{"formula": "Cs₂ZrAs₂", "sg": "No. 72", "xc": "r2SCAN+rVV10", "density [g/cm³]": 4.26, "energy above competing phases [meV/atom]": -7, "cohesive energy [eV/atom]": 3.62}
{"formula": "ordered AgTe₀.₅Se₁.₅", "sg": "No. 185", "xc": "r2SCAN+rVV10", "formation energy [eV per atom]": -0.03}
{"formula": "PuV₂O₇", "sg": "No. 36", "xc": "DFT-r2SCAN", "remark": "the magnetic order is undecided", "net magnetic moment [μB per atom]": 0.40}
{"formula": "Cr₂UO₆", "sg": "No. 70", "xc": "r2SCAN+rVV10", "formation energy [eV per atom]": -2.81}
{"formula": "LuCuP₂Se₆", "sg": "No. 163", "xc": "DFT-HSE06", "calculated least direct gap [eV]": 2.00}
{"formula": "Na₂Ga₂SnS₆", "sg": "No. 43", "xc": "r2SCAN+rVV10", "density [g/cm³]": 3.08, "energy above competing phases [meV/atom]": 2, "cohesive energy [eV/atom]": 3.71, "measured": "density 3.052 g/cm³ (α, orthorhombic, X-ray density)"}
{"formula": "TlCl", "sg": "No. 63", "xc": "DFT-HSE06", "calculated least direct gap [eV]": 3.06, "measured": "TlCl (Pm-3m): smallest direct gap 3.42 eV"}
{"formula": "H₄POCl", "sg": "No. 1", "xc": "r2SCAN+D4", "calculated band gap [eV]": 4.31}